First-principles data

clean Co(0001), gain peak (mostly the C-C stretch of CH bonded to two C) in the infrared difference spectrum (after less before, reacting groups only, field normal to the surface, 20 cm-1 line width) of the step aniline → NHPh* + H* (aniline dissociates at a bond to H), 0.8 nm² supercell
functional: r2SCAN+rVV10
remark: not checked against measurements; the product may have lower forms
IR intensity gained per cell (single-line equivalent at equal height): 1.0 km/mol

reaction Ni(tmeda)Cl2(g) + 4/21 O3(g) → Ni(s) + 6/7 tmeda(g) + 2/7 HCN(g) + 4/7 CO(g) + 2 HCl(g), tmeda: tetramethylethylenediamine
functional: r2SCAN+rVV10//rev-vdW-DF2
remark: this method missed its lab check, putting depositions too far uphill
ΔE_rxn (electronic): 1.50 eV
ΔG at 200 °C with each gas at 1 bar: -0.77 eV
ΔG at 300 °C with each gas at 1 bar: -1.18 eV
ΔG at 400 °C with each gas at 1 bar: -1.58 eV

one Ar atom on free-standing monolayer 1H-MoS2 with a vacancy of one Mo and three of its S neighbours (cut from the upper face), at the transition state for permeation
functional: RPBE-D3(0) on r2SCAN+rVV10 geometries
remark: the defect has reconstructed, with an atom moved to another site
largest antiparallel atomic moment, magnitude in the PAW sphere: 0.33 μB
magnitude of the largest atomic moment in its PAW sphere: 0.33 μB

amorphous InGaZnO4 slab bearing 6.9 OH per square nanometer of surface, band of the Hf-Cl stretch of Cl bonded to Hf (mixed with the motion of the slab's own bonds; one mode per cell) at the reacting site before the step O-HfCl3* + H2O → O-HfCl2(OH)* + HCl (earlier: HfCl4 binds at O-H and loses Cl as HCl), 1.2 nm² supercell
functional: rev-vdW-DF2
remark: not checked against measurements; one small patch, and a learned potential made the glass; other bonds also changed, which the equation doesn't show; less sure, as it couples to atoms that were held
infrared intensity I_⊥ (per cell, field perpendicular to the surface plane): 49 km/mol

4H-SiC(0001), with one OH on each top Si atom, band of the Si-O stretch of OH bonded to Si (the lower in wavenumber of 2 such; 8 modes per cell) at the reacting site before the step O-H* + MoO2Cl2 → O-MoO2Cl* + HCl, 1.0 nm² cell
functional: DFT (PBEsol)
remark: an idealized termination
mean harmonic wavenumber weighted by IR intensity: 833 cm⁻¹

a 4-atom Fe cluster on monolayer 1T-HfS2, lowest form found, unreacted with the surface
functional: rev-vdW-DF2
remark: the same calculation in r2SCAN+rVV10 missed its lab check
average adatom–adatom binding energy per atom of the cluster, isolated-adatom reference (positive = attractive): -0.25 eV
detachment energy of one atom to an isolated adatom: -0.13 eV
energy per atom relative to the bulk metal: 1.39 eV
average binding energy per atom of the supported cluster, free-atom reference (positive = bound): 3.64 eV

chlorine substituting for oxygen in amorphous indium gallium zinc oxide (In:Ga:Zn = 10:1:1), per-site values, averaged
functional: DD-PBE0 + transition-state theory with r2SCAN prefactors
remark: a learned potential made the glass; not checked against measurements; a lower hop is often missed; one hop doesn't show how mobile it is
log₁₀(k/s⁻¹) for the lowest-barrier Cl hop to another site, q = +1, 100 °C: -8.9
log₁₀(k/s⁻¹) for the lowest-barrier Cl hop to another site, q = +1, 250 °C: -2.5
log₁₀(k/s⁻¹) for the lowest-barrier Cl hop to another site, q = +1, 400 °C: 1.0

amorphous TeO2 with one added Co atom, q = -1 e, Fermi level in mid-gap, arithmetic mean over the global-minimum sites of the cells
functional: r2SCAN+rVV10 on r2SCAN geometries
remark: not checked against measurements; a learned potential made the glass; charge or spin leaves the guest in some cells
E_sol vs. bulk Co: 0.69 eV
insertion energy relative to an isolated Co atom: -4.21 eV

β-Si3N4(0001) with 6.0 NH2 and 6.0 NH per nm², etch step (*N)2SiF2 + PF3(g) → (*N)SiF3 + *N(PF2) (PF3 breaking the Si-N back bond; once the site has reacted with 1 HF; the site also has a dative bond to *NH2), 1.50 nm² cell
functional: r2SCAN+rVV10
remark: other bonds change too
ZPE correction to the activation energy from the adsorbed state: -0.01 eV
zero-point vibrational energy (ZPVE) contribution to the transition state energy relative to isolated reactants: 0.00 eV
zero-point term in the energy of reaction, referenced to the separated reactants: 0.02 eV

hydroxylated monoclinic HfO2(-111) surface (2.3 terminal OH/nm², 2.3 bridging OH/nm²), Mo atom (bonded to 4 N, and to 2 O of the surface) of intact adsorbed Mo(NtBu)2(NMe2)2, surface coverage 0.57 nm⁻²
functional: PBEsol ΔSCF on r2SCAN+rVV10 geometries
remark: not checked against measurements; less sure for a transition metal in a compound
core-level Mo 3d5/2 binding-energy shift (relative to Mo bonded to 4 N in gaseous Mo(NtBu)2(NMe2)2): 0.19 eV

interstitial Fe in organosilicate glass (SiCOH) with a CH3/Si ratio of 2/3, ε_F = E_g/2, referenced to the VBM
functional: HSE06 on r2SCAN geometries
remark: not checked against measurements; the glass is a bond-switching model; a higher charge may be more stable
equilibrium charge state: 1 e

amorphous indium-gallium oxide (1:2 In:Ga), O atom (bonded to 1 In and 1 Ga; 2.58 Å from the defect) at interstitial H (charge -1; as H on metal; nearest metals In at 1.9 Å, In at 2.0 Å, Ga at 3.2 Å, Ga at 3.2 Å and In at 3.5 Å)
functional: HSE06 on r2SCAN geometries
remark: such values missed their lab check; a learned potential made the glass; usually not the lowest form at this charge; includes a lasting rearrangement of the glass
C_Q (e²qQ/h) of ¹⁷O: -6.52 MHz

AlSb in F-43m, cleavage on the (100) plane, cut between atomic planes 1.54 Å apart, with Al outermost on one side and Sb on the other
functional: HSE06 on r2SCAN geometries
remark: not checked against measurements; the clean faces are a reconstruction, which may need heat to form; may depend on the slab's thickness
work of cleavage into two relaxed (1×1) surfaces: 2.85 J/m^2

amorphous Nb2O5, reaction Nb-O + HF → Nb-F + H-O of one molecule with one Nb-O bond, at one 2 Å bond picked as typical, with the attacked Nb bonded to 6 O, and the leaving O to 2 Nb at an angle of 163° to the bond
functional: r2SCAN on r2SCAN+rVV10 geometries
remark: the same calculation in r2SCAN+rVV10 missed its lab check on reaction energies; a learned potential made the glass; other bonds change too; the search is unsure in glasses with a metal; the attacked bond doesn't fully break
ΔE_rxn (vs. free molecule + empty glass, negative = favourable): -0.67 eV

a free-standing (010) film of 6 cation layers cut from polar orthorhombic (Pca21) Hf0.5Zr0.5O2, polar axis c, Hf and Zr in alternate planes, 2×1 cell, bare, doped with 1 Sr for Hf and 1 O vacancy per 53 Å² cell, dopants in the outermost cation layer
functional: one-shot HSE06 on r2SCAN+rVV10 orbitals and geometries
remark: not checked against measurements; the k-mesh can miss a band edge
ionisation energy I for the face near the dopant sites: 7.34 eV
ionization energy at the surface far from the dopants: 8.85 eV
E_vac − E_CBM at the surface near the dopants: 2.11 eV
electron affinity (E_vac − E_C), far face: 3.62 eV
calculated energy gap (counting any surface states): 5.23 eV

the gas-phase addition CrO2Cl2 + NH3 → Cr(NH2O)(OH)Cl2
functional: PBE0-D3(BJ)//ωB97X-D3(BJ)
remark: not checked against measurements
ΔH of reaction at 298 K: -90.3 kJ mol⁻¹

the aqueous cleavage of the Si-Si bond of SiH(SiH3)2-SiH3 (a cluster model of silicon) by OH⁻, 4 further explicit waters, etchant at 1 mol/L, associative path
functional: PBE0-D3(BJ)/SMD//B3LYP-D4
remark: this method missed its lab check
Gibbs free energy of the reactant complex relative to the separated reactants at 25 °C: 30.5 kJ mol⁻¹
relative Gibbs energy of TS1 (Si-O formation, 25 °C, separated reactants taken as zero): 51.7 kJ mol⁻¹
ΔG(INT1, adduct) at 25 °C relative to separated reactants: 42.8 kJ mol⁻¹
ΔG‡ of TS2 (Si–Si scission, 25 °C) measured from the separated reactants: 63.6 kJ mol⁻¹
Gibbs energy of the 2nd intermediate with respect to the infinitely separated reactants at 25 °C (bond ruptured, new group attached to the centre): 54.8 kJ mol⁻¹
relative Gibbs energy of the third transition state (hydrogen transfer, 25 °C, separated reactants = 0): 52.1 kJ mol⁻¹

hexagonal molybdenum phosphide in #187, palladium diffusing by the vacancy mechanism, Mo-site substitutional–vacancy pair, vacancy also on the Mo site
functional: optB86b-vdW on r2SCAN geometries
remark: not checked against measurements; a structure wasn't relaxed in its final electronic state; an upper bound; activation energies built on it missed their lab check
E_m in the (001) plane: 3.89 eV
upper-bound activation energy for migration in three dimensions: 5.35 eV
highest saddle-point energy for solute jumps, relative to the most stable solute–vacancy pair: 0.84 eV

silicon, substitutional gold dopant neighboring interstitial fluorine (Au_{Si}–F_{i}), lowest formation energy configuration for each q
functional: HSE06 hybrid DFT
remark: the spin is unsure
(+/0) thermodynamic transition level above the valence band edge: 0.40 eV
pressure coefficient of the energy separation from the VBM up to the (+1/0) level: 8 meV/GPa
pressure coefficient of the (+1/0) transition level relative to the conduction band, as depth below the CBM: -25 meV/GPa

antiparallel bilayer of MgBr2 on GaSe midway between AbbA BaC and AbbA CbA stacking, stacking notation starts at the bottom, capitals mark anions, common in-plane lattice imposed on the layers
functional: r2SCAN+rVV10
remark: not checked against measurements
relative energy ΔE referenced to AbbA BaC stacking: 11.57 meV per unit cell
interlayer distance between facing atomic planes: 3.438 angstrom
out-of-plane potential difference (top minus bottom, in vacuum): 90.1 mV

bare RuAl(110) surface, C atom (bonded to H and 2 C, and to Al and Ru of the surface; one of 2 alike) of intact adsorbed RuCp2, surface coverage 1.00 nm⁻²
functional: RPBE ΔSCF on r2SCAN+rVV10 geometries
remark: its lab check passed, but had no case like this; partly dissociated, with a bond stretched by over 18%; at best metastable, as a reacted form is lower
C 1s core-level binding energy relative to E_F (calibrated against one experimental peak): 284.43 eV

monoclinic zirconia in #14, selenium replacing oxygen (SeO), charge +3, spin 1/2, on the O site with 3 Zr at a mean 2.09 Å, about C1 symmetry, nucleus: O with 3 Zr at 2.07 to 2.18 Å, 2.49 Å from the atom with the most spin
functional: DD-PBE0 on HSE06 geometries
remark: this charge is never the stable one
a_iso(¹⁷O): -29.9 MHz
axial component of the ¹⁷O hyperfine tensor, (A∥ − A_iso)/2: -21.9 MHz
nuclear quadrupole coupling constant of ¹⁷O: -1.64 MHz
Voronoi atomic spin population ρ: 0.134 electrons

the reaction cyclo[CH(SiCl2)CHCHCHCH]* → cyclo[CH(SiCl)CHCHCHCH]* + Cl* on Sc/Si-terminated ScSi(010) (axes c < a < b)
functional: r2SCAN+rVV10//rev-vdW-DF2
remark: not checked against measurements
surface reaction energy ΔE, each adsorbate in its own cell: -0.28 eV

Ag_i near the a-Al2O3/a-InGaZn4O7 interface, 0.1 Å deep in a-InGaZn4O7 from interface 1, 4 O bonded in charge state +3, 4 O + 1 Zn bonded in charge state +1
functional: r2SCAN meta-GGA
remark: one site in one model; includes a wider rearrangement of the stack; the defect moves or rebonds away from this site; not converged with the cell's size; its depth differs with its charge
U_eff (q = +2): 0.38 eV